First-principles data

r²SCAN run on a-InGaZnO₄ cooled at a rate of 270 × 10¹² K/s, Ga atom (bonded to 4 O at 1.83 to 1.87 Å), undefected host, quenched structure no. 5 (remark: such values missed their lab check; a learned potential made the glass) finished: quadrupole coupling C_Q of ⁷¹Ga = -12.6 MHz, field-gradient asymmetry η = 0.81